First-principles data

r²SCAN run on PtP2O7 (platinum(IV) pyrophosphate) in No. 2 finished: Pugh ratio (K/G) = 1.81, longitudinal speed of sound = 5.23 km s⁻¹, transverse sound velocity = 2.95 km s⁻¹, mean sound speed = 3.28 km s⁻¹, θD = 422 K, κph,min = 1.2 W/(m·K)
r²SCAN run on Dy3ReO7 in No. 20 finished: Pugh ratio (K/G) = 1.95, longitudinal speed of sound = 5.47 km s⁻¹, transverse sound velocity = 3.02 km s⁻¹, mean sound speed = 3.36 km s⁻¹, θD = 424 K, κph,min = 1.2 W/(m·K)
r2SCAN+rVV10 run on C7H17EuO11 in No. 2 finished: Pugh ratio (K/G) = 2.15, longitudinal speed of sound = 4.69 km s⁻¹, transverse sound velocity = 2.51 km s⁻¹, mean sound speed = 2.81 km s⁻¹, θD = 408 K, κph,min = 1.3 W/(m·K)
r²SCAN run on LaPd4Au2 in No. 139 (remark: metallic, and in good metals electrons carry most of the heat) finished: Pugh ratio (K/G) = 4.09, longitudinal speed of sound = 3.85 km s⁻¹, transverse sound velocity = 1.65 km s⁻¹, mean sound speed = 1.87 km s⁻¹, θD = 211 K, κph,min = 0.57 W/(m·K)
r²SCAN run on Nb4GaC2 in No. 63 (remark: metallic, and in good metals electrons carry most of the heat) finished: Pugh ratio (K/G) = 2.08, longitudinal speed of sound = 6.82 km s⁻¹, transverse sound velocity = 3.69 km s⁻¹, mean sound speed = 4.12 km s⁻¹, θD = 510 K, κph,min = 1.4 W/(m·K)
r²SCAN run on ordered CaIn0.5Al0.5 in No. 38 (remark: metallic, and in good metals electrons carry most of the heat) finished: Pugh ratio (K/G) = 1.43, longitudinal speed of sound = 4.64 km s⁻¹, transverse sound velocity = 2.80 km s⁻¹, mean sound speed = 3.09 km s⁻¹, θD = 301 K, κph,min = 0.61 W/(m·K)
r²SCAN run on Nb4AuC2Sb in No. 187 (remark: metallic, and in good metals electrons carry most of the heat) finished: Pugh ratio (K/G) = 2.16, longitudinal speed of sound = 5.62 km s⁻¹, transverse sound velocity = 3.01 km s⁻¹, mean sound speed = 3.36 km s⁻¹, θD = 401 K, κph,min = 1.0 W/(m·K)
r²SCAN run on NiGeAs in No. 31 (remark: metallic, and in good metals electrons carry most of the heat) finished: Pugh ratio (K/G) = 1.64, longitudinal speed of sound = 5.50 km s⁻¹, transverse sound velocity = 3.19 km s⁻¹, mean sound speed = 3.54 km s⁻¹, θD = 422 K, κph,min = 1.1 W/(m·K)